Computed values

Calculations on trichloro(cyclopentadienyl)hafnium adsorbed on a full inhibitor layer of bis(dimethylamino)dimethylsilane (bound by SiMe2(NMe2)2 + H* → SiC4H12N* + C2H7N; 2.1 per nm²) on amorphous SiO2 with 4.1 OH per nm² (1.45 nm² cell) with transition-state theory on rev-vdW-DF2//r2SCAN+rVV10 (remark: not checked against measurements; one patch of a glass that a learned potential made; the slab has a lower form; with estimated vibrations) yield an activation energy for molecular desorption from the Arrhenius equation at 250 °C of 0.60 eV, a base-10 logarithm of the rate constant for desorption of the intact molecule in s⁻¹ at 150 °C of 10.6, a base-10 logarithm of the rate constant for desorption of the intact molecule in s⁻¹ at 250 °C of 12.0 and a base-10 logarithm of the rate constant for desorption of the intact molecule in s⁻¹ at 350 °C of 12.9.